sphalerite-structure AlN:(Mg,Hf) with 25 at.% Mg and 25 at.% Hf relative to all cations, σ = 0, single SQS configuration, Al24Mg12Hf12N48 by LDA (remark: not checked against measurements) => energy relative to the wurtzite-type (B4) structure 168.6 meV per formula unit
non-crystalline In–Ga–Zn oxide with [In]:[Ga]:[Zn] = 2:3:1, Ga atom (bonded to 4 O; 3.56 Å from the defect) at an O vacancy holding one H (charge +1; as H on metal; the missing O was bonded to 3 In; nearest metals In at 2.0 Å, In at 2.1 Å, In at 2.4 Å, Ga at 3.1 Å and Zn at 3.3 Å) by r²SCAN (remark: such values missed their lab check; a learned potential made the glass) => nuclear quadrupole coupling constant C_Q of ⁷¹Ga -17.3 MHz, asymmetry parameter η of the electric field gradient tensor 0.21
the aqueous cleavage of the Si-Si bond of SiH-Si under the dimer of a nine-atom cage cut from Si(100) and capped with H (a cluster model of silicon) by HF2⁻, 3 further explicit waters, etchant at 1 mol/L, associative path by LC-ωPBE-D3(BJ)/SMD//B3LYP-D4 (remark: this method missed its lab check) => Gibbs energy of activation at 25 °C taken as the largest increase from the reactants or any preceding minimum 124.3 kJ mol⁻¹, decadic logarithm of the Eyring–Polanyi rate per bond in s⁻¹ at 25 °C with etchant at 1 mol dm⁻³ -9.0
SiMe4 adsorbed on 4H-SiC(0001), with one H on each top Si atom, non-dissociative adsorption, θ = 1.02 nm⁻² by r2SCAN+rVV10 (remark: not checked against measurements) => energy of adsorption, negative when adsorption is favorable -0.26 eV